Computed values

At the LDA level, the (100) surface of CdSnWO6 in P42nm (9.7 Å film) shows a calculated band gap Eg of 2.27 eV.

According to PBEsol, a (110) slab of Sr2Zn3 in #64 (9.9 Å slab) has a calculated band gap Eg of 0.00 eV.

According to WC, LaY5Sb6 in #12 has a calculated band gap Eg of 0.00 eV.

At the SOGGA level, a (100) slab of MoAl in #129 (9.6 Å slab) shows a calculated band gap Eg of 0.00 eV.